Calculated properties

According to kinetic Monte Carlo on the mean of r²SCAN and BEEF-vdW, oxygen adsorbed on +2%-strained Ru(0001) after dosing 3 L O₂ at 400 K has a θ_O of 0.26 ML.
At the kinetic Monte Carlo on BEEF-vdW (VASP) level, oxygen on the (0001) face of cobalt after a 3-langmuir dose of O₂ at 300 K shows a θ_O of 0.33 ML.
At the kinetic Monte Carlo on r²SCAN (VASP) level, oxygen on the (111) face of platinum after a 1-langmuir dose of O₂ at 400 K shows a θ_O of 0.01 ML.
According to kinetic Monte Carlo on the mean of r²SCAN and BEEF-vdW, oxygen adsorbed on -2%-strained Rh(111) after dosing 10 L O₂ at 450 K has a θ_O of 0.37 ML.
At the kinetic Monte Carlo on the mean of r²SCAN and BEEF-vdW level, oxygen on the (110) face of molybdenum after a 1000-langmuir dose of O₂ at 300 K shows a θ_O of 1 ML.